DFT results

r2SCAN meta-GGA run on Ge7Sb (R3m) (remark: doubtful: the cell and its end members may not have kept one structure) finished: energy of mixing from Sb and Ge in the R-3m structure = 54.66 meV/atom